Calculated properties

ordered Ge₀.₂₅Si₀.₇₅O₂ (#65) / DFT (r2SCAN) / calculated widest gap near the Fermi level 4.742 eV / calculated gap between filled and empty levels 4.742 eV
MgCdI4 (P21/m) / PBE+D3(BJ) / mean distance from Cd to its 4 nearest neighbours 2.810 Å
Ca₂O₅STi₂ (#38) / PW91 / formation energy -3.04 eV per atom
BInP₂ (#160) / DFT-PBE / density of states within about 0.4 eV of the Fermi level 0.083 states/eV per atom